Simulation summary

We ran PBEsol on HSE06 geometries on a defect pair of substitutional Sn and a N interstitial defect in diamond cubic elemental silicon (charge 0, spin 1/2, about Cs symmetry, nucleus: Si with 1 N at 1.76 Å, 3 Si at 2.32 to 2.65 Å and 1 Sn at 2.63 Å, 2.65 Å from the atom with the most spin) (remark: sensitive to the k-mesh; the isotropic part lacks core polarization) and found that its ²⁹Si Fermi contact term is -33.5 MHz and its silicon-29 dipolar hyperfine coupling constant (A∥ − A_iso)/2 is -2.01 MHz.